r2SCAN with semicore states run on amorphous ternary oxide containing indium and zinc in a mole ratio of 1 to 3, Zn atom (bonded to 4 O at 1.90 to 2.21 Å), no defects, quench #5 (remark: such values missed their lab check; a learned potential made the glass) finished: ⁶⁷Zn quadrupole coupling constant (C_Q) = -29.4 MHz
r2SCAN with semicore states run on amorphous In-Ga-Zn oxide (In:Ga:Zn = 1:3:6), Zn atom (bonded to 4 O at 1.93 to 2.05 Å), defect-free, quenched sample 5 (remark: such values missed their lab check; a learned potential made the glass) finished: ⁶⁷Zn quadrupole coupling constant (C_Q) = -17.3 MHz
LAK on r2SCAN geometries run on amorphous Ga-Zn oxide (Ga:Zn = 5:1), Zn atom (bonded to 5 O at 1.91 to 2.45 Å), defect-free, quenched sample 3 (remark: such values missed their lab check; a learned potential made the glass) finished: ⁶⁷Zn quadrupole coupling constant (C_Q) = 19.1 MHz
HSE06 on r2SCAN geometries run on amorphous Ga-Zn oxide (Ga:Zn = 1:5), Zn atom (bonded to 4 O; 3.20 Å from the defect) at an O vacancy holding one H (charge -1; as H on metal; the missing O was bonded to 5 Zn; nearest metals Zn at 2.0 Å, Zn at 2.0 Å, Zn at 2.2 Å, Zn at 2.4 Å and Zn at 2.5 Å) (remark: such values missed their lab check; a learned potential made the glass; it may ionize in a larger cell; metals trap two of the electrons, and in HSE06 such forms are almost never as stable as charge +1) finished: ⁶⁷Zn quadrupole coupling constant (C_Q) = -17.5 MHz
LAK on r2SCAN geometries run on amorphous ternary oxide containing gallium and zinc in a mole ratio of 1 to 2, Zn atom (bonded to 3 O and 1 H; to 4 O without the defect; 1.65 Å from the defect) at an O vacancy holding one H (charge -1; as H on metal; the missing O was bonded to 1 Ga and 3 Zn; nearest metals Ga at 1.7 Å, Zn at 1.9 Å, Zn at 2.1 Å, Zn at 2.3 Å and Ga at 3.5 Å) (remark: such values missed their lab check; a learned potential made the glass; metals trap two of the electrons, and in HSE06 such forms are almost never as stable as charge +1) finished: ⁶⁷Zn quadrupole coupling constant (C_Q) = 14.3 MHz
LAK on r2SCAN geometries run on amorphous In-Zn oxide (In:Zn = 2:1), Zn atom (bonded to 5 O; to 4 O without the defect; 2.69 Å from the defect) at interstitial H (charge -1; as a hydroxyl; nearest metals Zn at 2.4 Å, Zn at 2.7 Å, Zn at 2.7 Å, In at 2.8 Å and In at 2.9 Å) (remark: such values missed their lab check; a learned potential made the glass; it may ionize in a larger cell; metals trap two of the electrons, and in HSE06 such forms are almost never as stable as charge +1; includes a lasting rearrangement of the glass) finished: ⁶⁷Zn quadrupole coupling constant (C_Q) = 9.3 MHz
HSE06 on r2SCAN geometries run on amorphous InGaZnO_x (In/Ga/Zn molar ratio 1/1/4), Zn atom (bonded to 5 O; to 4 O without the defect; 3.98 Å from the defect) at an O vacancy (charge +2; the missing O was bonded to 4 Zn; nearest metals Zn at 1.9 Å, Zn at 2.0 Å, Zn at 2.2 Å, Zn at 2.5 Å and Zn at 3.4 Å) (remark: such values missed their lab check; a learned potential made the glass; includes a lasting rearrangement of the glass) finished: ⁶⁷Zn quadrupole coupling constant (C_Q) = 14.1 MHz
LAK on r2SCAN geometries run on amorphous InGaZnO_x (In/Ga/Zn molar ratio 1/4/1), Zn atom (bonded to 5 O; 2.91 Å from the defect) at an O vacancy holding one H (charge -1; as H on metal; the missing O was bonded to 2 Ga; nearest metals Ga at 1.9 Å, Ga at 2.3 Å, Zn at 2.6 Å, Ga at 2.9 Å and Zn at 3.0 Å) (remark: such values missed their lab check; a learned potential made the glass; metals trap two of the electrons, and in HSE06 such forms are almost never as stable as charge +1) finished: ⁶⁷Zn quadrupole coupling constant (C_Q) = -13.2 MHz
r2SCAN with semicore states run on amorphous InGaZnO_x (In/Ga/Zn molar ratio 5/1/3), Zn atom (bonded to 5 O at 1.99 to 2.19 Å), no defects, quench #6 (remark: such values missed their lab check; a learned potential made the glass) finished: ⁶⁷Zn quadrupole coupling constant (C_Q) = 17.2 MHz
DFT-r2SCAN run on amorphous ternary oxide containing gallium and zinc in a mole ratio of 1 to 1, Zn atom (bonded to 5 O; 2.69 Å from the defect) at an O vacancy (charge 0; the missing O was bonded to 2 Ga and 1 Zn; nearest metals Ga at 1.2 Å, Ga at 1.7 Å, Zn at 2.7 Å, Ga at 3.1 Å and Zn at 3.3 Å) (remark: such values missed their lab check; a learned potential made the glass) finished: ⁶⁷Zn quadrupole coupling constant (C_Q) = -29.6 MHz, asymmetry parameter of the nuclear quadrupole interaction = 0.75
LAK on r2SCAN geometries run on amorphous ternary oxide containing indium and zinc in a mole ratio of 1 to 5, Zn atom (with a share of the trapped electrons; neighbours O at 1.97, 2.00 and 2.05 Å; nearest metal In at 2.55 Å; 1.98 Å from the defect) at an O vacancy with one H 4.0 Å away (charge -1; as H on metal; the missing O was bonded to 4 Zn; the metals nearest to the vacant site are In at 1.9 Å, Zn at 2.0 Å, Zn at 2.0 Å, Zn at 2.0 Å and In at 3.2 Å) (remark: such values missed their lab check; a learned potential made the glass; it may ionize in a larger cell; metals trap two of the electrons, and in HSE06 such forms are almost never as stable as charge +1) finished: ⁶⁷Zn quadrupole coupling constant (C_Q) = 20.3 MHz, asymmetry parameter of the nuclear quadrupole interaction = 0.41
DFT-r2SCAN run on amorphous In-Ga-Zn oxide (In:Ga:Zn = 3:2:1), Zn atom (with a share of the trapped electrons; neighbours O at 1.96, 2.06 and 2.16 Å; nearest metal Ga at 2.33 Å; 1.83 Å from the defect) at an O vacancy holding one H (charge -1; as H on metal; the missing O was bonded to 1 In, 1 Ga and 2 Zn; nearest metals Ga at 1.8 Å, Zn at 1.8 Å, In at 2.4 Å, Zn at 2.4 Å and Ga at 2.6 Å) (remark: such values missed their lab check; a learned potential made the glass; it may ionize in a larger cell; metals trap two of the electrons, and in HSE06 such forms are almost never as stable as charge +1; the sign means little, as η is near 1) finished: ⁶⁷Zn quadrupole coupling constant (C_Q) = -26.1 MHz, asymmetry parameter of the nuclear quadrupole interaction = 0.97
LAK on r2SCAN geometries run on amorphous In-Zn oxide (In:Zn = 1:2), Zn atom (bonded to 4 O; 3.98 Å from the defect) at an O vacancy (charge +2; the missing O was bonded to 4 Zn; nearest metals Zn at 2.0 Å, Zn at 2.1 Å, Zn at 2.3 Å, Zn at 2.5 Å and Zn at 3.5 Å) (remark: such values missed their lab check; a learned potential made the glass; includes a lasting rearrangement of the glass; the sign means little, as η is near 1) finished: ⁶⁷Zn quadrupole coupling constant (C_Q) = 17.8 MHz
LAK on r2SCAN geometries run on amorphous InGaZnO_x (In/Ga/Zn molar ratio 2/1/3), Zn atom (bonded to 4 O; 3.84 Å from the defect) at an O vacancy holding one H (charge -1; as H on metal; the missing O was bonded to 3 In and 1 Zn; nearest metals In at 2.0 Å, In at 2.1 Å, Zn at 2.4 Å, Zn at 3.2 Å and Zn at 3.2 Å) (remark: such values missed their lab check; a learned potential made the glass; it may ionize in a larger cell; metals trap two of the electrons, and in HSE06 such forms are almost never as stable as charge +1; includes a lasting rearrangement of the glass) finished: ⁶⁷Zn quadrupole coupling constant (C_Q) = 22.2 MHz
HSE06 on r2SCAN geometries run on amorphous InGaZnO_x (In/Ga/Zn molar ratio 5/1/6), Zn atom (bonded to 4 O; 3.77 Å from the defect) at an O vacancy holding one H (charge -1; as H on metal; the missing O was bonded to 2 In and 1 Ga; nearest metals Ga at 1.6 Å, In at 1.7 Å, In at 2.4 Å, Zn at 3.3 Å and Zn at 3.7 Å) (remark: such values missed their lab check; a learned potential made the glass; it may ionize in a larger cell; metals trap two of the electrons, and in HSE06 such forms are almost never as stable as charge +1) finished: ⁶⁷Zn quadrupole coupling constant (C_Q) = 21.1 MHz
HSE06 on r2SCAN geometries run on amorphous InGaZnO_x (In/Ga/Zn molar ratio 3/1/2), Zn atom (bonded to 4 O and 1 H; to 4 O without the defect; 1.84 Å from the defect) at an O vacancy holding one H (charge -1; as H on metal; the missing O was bonded to 1 In and 2 Zn; nearest metals Zn at 1.8 Å, Zn at 2.0 Å, In at 2.1 Å, In at 3.3 Å and Ga at 3.4 Å) (remark: such values missed their lab check; a learned potential made the glass; it may ionize in a larger cell; metals trap two of the electrons, and in HSE06 such forms are almost never as stable as charge +1) finished: ⁶⁷Zn quadrupole coupling constant (C_Q) = -17.9 MHz
LAK on r2SCAN geometries run on amorphous InGaZnO_x (In/Ga/Zn molar ratio 4/1/1), Zn atom (bonded to 4 O at 1.91 to 2.08 Å), no defects, quench #5 (remark: such values missed their lab check; a learned potential made the glass) finished: ⁶⁷Zn quadrupole coupling constant (C_Q) = 23.7 MHz
DFT-r2SCAN run on amorphous InGaZnO_x (In/Ga/Zn molar ratio 3/1/1), Zn atom (bonded to 4 O; 2.25 Å from the defect) at interstitial H (charge +1; as a hydroxyl; nearest metals Zn at 2.2 Å, In at 2.4 Å, In at 2.6 Å, Ga at 2.6 Å and In at 2.9 Å) (remark: such values missed their lab check; a learned potential made the glass) finished: ⁶⁷Zn quadrupole coupling constant (C_Q) = 21.4 MHz, asymmetry parameter of the nuclear quadrupole interaction = 0.73
DFT-r2SCAN run on amorphous Ga-Zn oxide (Ga:Zn = 2:1), Zn atom (bonded to 4 O; 3.46 Å from the defect) at interstitial H (charge -1; as H on metal; nearest metals Ga at 1.6 Å, Zn at 2.1 Å, Zn at 2.8 Å, Ga at 2.9 Å and Zn at 3.5 Å) (remark: such values missed their lab check; a learned potential made the glass; usually not the lowest form at this charge; includes a lasting rearrangement of the glass) finished: ⁶⁷Zn quadrupole coupling constant (C_Q) = -24.3 MHz, asymmetry parameter of the nuclear quadrupole interaction = 0.80
LAK on r2SCAN geometries run on amorphous InGaZnO_x (In/Ga/Zn molar ratio 1/3/2), Zn atom (bonded to 4 O and 1 H; to 4 O without the defect; 1.53 Å from the defect) at an O vacancy holding two H (charge +2; as one H on metal and a hydroxyl; the missing O was bonded to 2 Ga and 2 Zn; nearest metals Zn at 1.5 Å, Ga at 1.9 Å, Zn at 2.2 Å, Ga at 2.3 Å and Ga at 3.3 Å) (remark: such values missed their lab check; a learned potential made the glass) finished: ⁶⁷Zn quadrupole coupling constant (C_Q) = -19.6 MHz
DFT-r2SCAN run on amorphous InGaZnO_x (In/Ga/Zn molar ratio 1/1/2), Zn atom (bonded to 4 O; 1.97 Å from the defect) at an O vacancy (charge 0; the missing O was bonded to 1 In and 2 Zn; nearest metals Zn at 1.9 Å, Zn at 2.0 Å, Ga at 2.7 Å, In at 2.7 Å and Zn at 3.5 Å) (remark: such values missed their lab check; a learned potential made the glass) finished: ⁶⁷Zn quadrupole coupling constant (C_Q) = 20.8 MHz, asymmetry parameter of the nuclear quadrupole interaction = 0.87
LAK on r2SCAN geometries run on amorphous ternary oxide containing indium and zinc in a mole ratio of 5 to 1, Zn atom (bonded to 4 O; 3.69 Å from the defect) at an O vacancy (charge +2; the missing O was bonded to 4 In; nearest metals In at 2.4 Å, In at 2.4 Å, In at 2.5 Å, In at 2.6 Å and Zn at 3.7 Å) (remark: such values missed their lab check; a learned potential made the glass; the sign means little, as η is near 1) finished: ⁶⁷Zn quadrupole coupling constant (C_Q) = 15.7 MHz
r2SCAN with semicore states run on amorphous In-Zn oxide (In:Zn = 1:1), Zn atom (bonded to 4 O at 1.91 to 2.30 Å), defect-free, quenched sample 5 (remark: such values missed their lab check; a learned potential made the glass) finished: ⁶⁷Zn quadrupole coupling constant (C_Q) = 37.3 MHz